DFT results

Q: What does DFT-PBEsol give for the (010) AgGaAsBr surface [Cc, monoclinic] (slab thickness = 12.5 Å)?
A: The electron affinity is 4.20 eV.

Q: What does MACE-MPA-0 (machine-learned potential) give for In3GaAl2N6 [Cm]?
A: The formation energy is -0.51 eV/atom.

Task: estimate the r²SCAN+D3(BJ)-ATM result for the (100) Ti4O5 surface [I4/m, tetragonal] (slab thickness = 9.9 Å).
Answer: density of states within about 0.2 eV of the Fermi level 0.294 states/eV per atom

Task: estimate the DFT-PBEsol result for neutral Mo on the Fe site in MoFe3 [P63/mmc, hexagonal] (periodic cell with 24 atoms).
Answer: density of states within about 0.4 eV of the Fermi level 1.214 states/eV per atom, spin polarisation near the Fermi level -6.20 %, net spin moment of the cell 2.702 μB and largest spin moment on one atom 0.839 μB